Computed values

Formula & Symmetry & Case & Method & Remark & m$_e$* [mₑ] \\
\hline
BaAuTeF & P4/nmm & - & PBE+D3(BJ) & - & 0.35 \\
In2GaAlP4 & R3m & - & TPSS & - & 0.11 \\
Sn$_3$Ge$_3$N$_8$ & R3 & - & vdW-DF-cx & - & 0.14 \\
CsGe3P3 & Pmc21 & - & DFT-LDA & - & 0.45 \\
CuInO2 & R-3m & on the lattice of CuRhO2 & GLLB-SC & - & 0.48 \\
Al$_2$SeS & P-6m2 & +4.5% equibiaxial strain in (0001) & PBEsol+D3(BJ) & doubtful & 0.59 \\
Cd$_4$ZnSe$_5$ & I-4m2 & +0.8% uniaxial deformation along [001] & mBJ & - & 0.17 \\
Ga$_3$AlPAs$_3$ & Amm2 & -1.6% uniaxial deformation along [010] & GGA-PBE & - & 0.06 \\
Cd$_4$Pb$_2$SeS$_5$ & P3m1 & - & GGA-PBE & doubtful & 0.82 \\
NaLaTi$_2$O$_6$ & I-42m & - & DFT-LDA & - & 0.70 \\
Mo$_4$SSe$_7$ & P3m1 & -0.5% equibiaxial strain in (0001) & PBE+D3(BJ) & - & 0.57 \\
α-CaAlF$_5$ & - & - & GLLB-SC & - & 0.64 \\
Li$_4$BaN$_2$ & I4$_1$/amd & under biaxial strain of +1% in the (110) plane, other dimensions fixed & GGA-PBEsol & - & 0.28 \\
Hf$_2$TiSnO$_8$ & Immm & -0.75% uniaxial deformation along [010] & GGA-PBEsol & - & 0.77 \\
GeSn$_5$N$_8$ & F-43m & +3% uniaxial deformation along [001] & r²SCAN & - & 0.12 \\
PbSi5C6 & P3m1 & - & GFN1-xTB (tight binding) & - & 0.75 \\
HfZrTi$_2$O$_8$ & P422 & -4.5% [110] uniaxial strain, lateral dimensions fixed & r²SCAN & doubtful & 3.40 \\
Pb$_3$MgSnS$_5$ & I4mm & +1% equibiaxial strain in (100) & GGA-PBEsol & - & 0.24 \\
BaSrHfZrO$_6$ & P4/nmm & - & GGA-PBEsol & - & 0.47 \\
zinc-blende BeS & F-43m & - & PBE+SOC & - & 0.37 \\
CdZn$_3$O$_4$ & Amm2 & +1% equibiaxial strain in (001) & vdW-DF2 & - & 0.09 \\
cesium thallium iodide CsTlI₂ & P3̄m1, No. 164 & - & GGA-PBE & - & 0.40 \\
Pb$_2$ZrGeN$_4$ & Cm & P = 5 GPa & GGA-PBEsol & - & 0.49 \\
Zn3In2Si3N8 & Pm & -0.5% uniaxial strain along [100] & GGA-PBEsol & - & 0.22 \\